First-principles data

With HSE06 on r2SCAN geometries, we obtain for an O atom (bonded to 1 Ga and 3 Zn; 2.90 Å from the defect) at an O vacancy holding one H (charge +1; as H on metal; the missing O was bonded to 4 Zn; nearest metals Zn at 1.7 Å, Zn at 2.1 Å, Zn at 2.7 Å, Zn at 2.7 Å and Ga at 3.2 Å) in amorphous gallium-zinc oxide (1:5 Ga:Zn) (remark: such values missed their lab check; a learned potential made the glass) a nuclear quadrupole coupling constant C_Q of ¹⁷O of 2.47 MHz.